Simulation summary

## baddeleyite-type HfO2, tantalum-for-hafnium substitution complexed with an interstitial hydrogen atom, charge +1, spin 1/2, about C1 symmetry, nucleus: O with 1 Ta at 2.15 Å and 3 Hf at 2.16 to 2.25 Å, 2.15 Å from the atom with the most spin
r2SCAN on HSE06 geometries results
remark: this charge is never the stable one; in a test radical the isotropic part was over 25% off the all-electron value
¹⁷O Fermi contact term: -4.15 MHz
¹⁷O anisotropic hfi parameter (A∥ − a)/2: -3.22 MHz

## HfO4Zr [Pc, #7], gallium-for-hafnium substitution complexed with a nitrogen-for-oxygen substitution, polar orthorhombic phase, Hf and Zr in alternate (001) planes, charge -1, spin 1/2, on the O site with 2 Hf and 1 Zr at a mean 2.11 Å, about C1 symmetry, nucleus: O with 2 Hf at 2.03 to 2.16 Å and 1 Zr at 2.16 Å, 2.68 Å from the atom with the most spin
r2SCAN on HSE06 geometries results
remark: this charge is never the stable one; in a test radical the isotropic part was over 25% off the all-electron value
¹⁷O Fermi contact term: -18.1 MHz
¹⁷O anisotropic hfi parameter (A∥ − a)/2: -8.43 MHz

## α-Al2O3 [R-3c, #167], chlorine-for-oxygen substitution complexed with a germanium-for-aluminum substitution, charge +1, spin 1/2, about C1 symmetry, nucleus: O with 3 Al at 1.86 to 1.98 Å and 1 Ge at 1.95 Å, 1.95 Å from the atom with the most spin
PBEsol on HSE06 geometries results
remark: this charge is never the stable one
¹⁷O Fermi contact term: -101 MHz
¹⁷O anisotropic hfi parameter (A∥ − a)/2: -18.7 MHz
net unpaired spin inside the atomic Voronoi polyhedron: 0.115 electrons

## MgO [Fm-3m, #225], scandium-for-magnesium substitution complexed with a magnesium-site vacancy, charge 0, spin 1/2, about Cs symmetry, nucleus: O with 6 Mg at 2.08 to 2.15 Å, 2.94 Å from the atom with the most spin
HSE06 results
remark: HSE06, which gave the structure, may spread the hole too far
¹⁷O Fermi contact term: -1.73 MHz
¹⁷O anisotropic hfi parameter (A∥ − a)/2: -4.36 MHz
¹⁷O quadrupole coupling constant: -0.64 MHz
EFG asymmetry parameter η: 0.63
net unpaired spin inside the atomic Voronoi polyhedron: 0.023 electrons
Np↑ − Np↓ in the atom's PAW sphere: 0.021 electrons

## monoclinic O2Zr [P21/c, #14], niobium-for-zirconium substitution complexed with an oxygen-site vacancy, charge -1, spin 1, on the O site with 4 Zr at a mean 2.21 Å, about C1 symmetry, nucleus: O with 3 Zr at 2.05 to 2.15 Å, 3.58 Å from the atom with the most spin
DD-PBE0 on HSE06 geometries results
¹⁷O Fermi contact term: -2.82 MHz
¹⁷O anisotropic hfi parameter (A∥ − a)/2: -1.38 MHz
¹⁷O quadrupole coupling constant: -0.70 MHz
net unpaired spin inside the atomic Voronoi polyhedron: 0.029 electrons